Simulation summary

1. AlFeO2Sr6 in Fm-3m, No. 225: N12 (remark: doubtful: the cell and its end members may not have kept one structure) enthalpy of mixing ΔH_mix from the Pm-3m end members Sr3AlO and Sr3FeO 0.319 meV per atom